First-principles data

- As₄S₃ in Pnma, zinc interstitial: the study of a defect (r2SCAN+rVV10, against HSE06's band edges) defect formation energy E_f (EF at midgap, most favorable chemical potentials) 2.32 eV, energy to form the interstitial from its elemental reservoir at a mid-gap Fermi level 0.70 eV
- MgHg₂CdSe₄ in I4̄2m, cobalt interstitial: the study of a defect (r2SCAN+rVV10, against HSE06's band edges) defect formation energy E_f (EF at midgap, most favorable chemical potentials) 0.55 eV, energy to form the interstitial from its elemental reservoir at a mid-gap Fermi level 0.42 eV
- MgZn₂Te₃ in Cc, gold interstitial: the study of a defect (r2SCAN+rVV10, against HSE06's band edges) defect formation energy E_f (EF at midgap, most favorable chemical potentials) 1.68 eV, energy to form the interstitial from its elemental reservoir at a mid-gap Fermi level 1.68 eV
- alpha-Y₂Si₂O₇, zinc interstitial: the study of a defect (r2SCAN, against HSE06's band edges) defect formation energy E_f (EF at midgap, most favorable chemical potentials) 1.34 eV, energy to form the interstitial from its elemental reservoir at a mid-gap Fermi level 1.34 eV
- HfO₂ in Pca2₁, potassium interstitial: the study of a defect (r2SCAN, against HSE06's band edges, with one trapped carrier's self-interaction removed) defect formation energy E_f (EF at midgap, most favorable chemical potentials) 6.48 eV, energy to form the interstitial from its elemental reservoir at a mid-gap Fermi level 6.48 eV
- Si₂Se in Cmcm, hydrogen interstitial: the study of a defect (r2SCAN+rVV10, against HSE06's band edges) defect formation energy E_f (EF at midgap, most favorable chemical potentials) 1.62 eV
- Bi7RhBr8 in P21/c, interstitial Li: the study of a defect (r2SCAN+rVV10, against HSE06's band edges) defect formation energy E_f (EF at midgap, most favorable chemical potentials) 0.33 eV, energy to form the interstitial from its elemental reservoir at a mid-gap Fermi level -2.05 eV
- WMo3Se8 in P-6m2, Nb on W's site: the study of a defect (r2SCAN+rVV10, against HSE06's band edges) defect formation energy E_f (EF at midgap, most favorable chemical potentials) -0.26 eV
- RhSbAs in P2₁/c, hydrogen interstitial: the study of a defect (r2SCAN+rVV10, against HSE06's band edges) defect formation energy E_f (EF at midgap, most favorable chemical potentials) 1.48 eV
- AlTaO4 in Pbcn, interstitial Al: the study of a defect (r2SCAN, against HSE06's band edges, with one trapped carrier's self-interaction removed) defect formation energy E_f (EF at midgap, most favorable chemical potentials) -2.13 eV, energy to form the interstitial from its elemental reservoir at a mid-gap Fermi level -3.85 eV, E_form (lowest-energy defect site, midgap EF, growth conditions favouring the defect) -2.13 eV
- Ag2CdSiSe3S in Cm, Ga on Si's site: the study of a defect (r2SCAN+rVV10, against HSE06's band edges) defect formation energy E_f (EF at midgap, most favorable chemical potentials) 0.12 eV
- Zr₂ON₂ in C2/m, copper interstitial: the study of a defect (r2SCAN, against HSE06's band edges) defect formation energy E_f (EF at midgap, most favorable chemical potentials) 1.97 eV, energy to form the interstitial from its elemental reservoir at a mid-gap Fermi level 1.97 eV
- Zn₆VO₄(PO₄)₃ in P1, substitutional lithium on the zinc site: the study of a defect (r2SCAN, against HSE06's band edges, with one trapped carrier's self-interaction removed) defect formation energy E_f (EF at midgap, most favorable chemical potentials) 0.91 eV
- AgCuCdGeSe₄ in I4̄, iron interstitial: the study of a defect (r2SCAN, against HSE06's band edges) defect formation energy E_f (EF at midgap, most favorable chemical potentials) 1.53 eV, energy to form the interstitial from its elemental reservoir at a mid-gap Fermi level 1.13 eV
- O1-NiO2 in P-3m1, Ti on Ni's site: the study of a defect (r2SCAN+rVV10, against HSE06's band edges) defect formation energy E_f (EF at midgap, most favorable chemical potentials) 1.34 eV
- Cu₂Nb₈O₂₁ in C2/m, magnesium interstitial: the study of a defect (r2SCAN, against HSE06's band edges, with one trapped carrier's self-interaction removed) defect formation energy E_f (EF at midgap, most favorable chemical potentials) 2.36 eV, energy to form the interstitial from its elemental reservoir at a mid-gap Fermi level -2.81 eV
- CuGaTeSe in I212121, Fe on Cu's site: the study of a defect (r2SCAN+rVV10, against HSE06's band edges) defect formation energy E_f (EF at midgap, most favorable chemical potentials) 0.65 eV
- HfTi₃O₈ in P2/c, substitutional copper on the titanium site: the study of a defect (r2SCAN, against HSE06's band edges) defect formation energy E_f (EF at midgap, most favorable chemical potentials) 1.51 eV, E_form (lowest-energy defect site, midgap EF, growth conditions favouring the defect) 1.08 eV
- PtSi64 in R-3m, interstitial Zn: the study of a defect (r2SCAN, against HSE06's band edges) defect formation energy E_f (EF at midgap, most favorable chemical potentials) 2.44 eV, energy to form the interstitial from its elemental reservoir at a mid-gap Fermi level 2.03 eV
- Sc₂O₃ in R3̄c, aluminum interstitial: the study of a defect (r2SCAN, against HSE06's band edges, with one trapped carrier's self-interaction removed) defect formation energy E_f (EF at midgap, most favorable chemical potentials) -1.20 eV, energy to form the interstitial from its elemental reservoir at a mid-gap Fermi level -1.43 eV
- Mg2CdZn2Te5 in I-4m2, Cu on Zn's site: the study of a defect (r2SCAN+rVV10, against HSE06's band edges, with one trapped carrier's self-interaction removed) defect formation energy E_f (EF at midgap, most favorable chemical potentials) 0.09 eV, E_form (lowest-energy defect site, midgap EF, growth conditions favouring the defect) 0.09 eV
- Sn3GeO5 in P21, interstitial Cu: the study of a defect (r2SCAN, against HSE06's band edges) defect formation energy E_f (EF at midgap, most favorable chemical potentials) 1.26 eV, energy to form the interstitial from its elemental reservoir at a mid-gap Fermi level 1.26 eV
- Cu₃PSe₂S₂ in Pmn2₁, substitutional cobalt on the copper site: the study of a defect (r2SCAN, against HSE06's band edges) defect formation energy E_f (EF at midgap, most favorable chemical potentials) 0.99 eV, E_form (lowest-energy defect site, midgap EF, growth conditions favouring the defect) 0.99 eV
- CeNBr in P4/nmm, sulfur interstitial: the study of a defect (r2SCAN, against HSE06's band edges) defect formation energy E_f (EF at midgap, most favorable chemical potentials) 4.17 eV, energy to form the interstitial from its elemental reservoir at a mid-gap Fermi level 1.86 eV